| Crystal | Symmetry | System | Functional | Result |
|---|---|---|---|---|
| Ta3Fe | Pm-3n | - | GGA-PBEsol | electronic density of states near the Fermi level (within about 0.4 eV) 0.746 states/eV per atom |
| Sr3NbAl2O9 | #164 | La substituting for Sr (site 2 of 2), 11.1% La | MS-B86bl | electronic density of states near the Fermi level (within about 0.4 eV) 0.304 states/eV per atom |
| Ag8Sb | I4/mmm | - | SG4 | electronic density of states near the Fermi level (within about 0.2 eV) 0.280 states/eV per atom |
| NbSe2Cl2 | #2 | 2D sheet, 2 layers | r²SCAN+D3(BJ) | me* 2.95 m_e |